DFT results

Crystal & Symmetry & Functional & net magnetic moment μ [μB/atom] \\
\hline
TiCu3 & Pm-3m & r2SCAN meta-GGA & 0.41 \\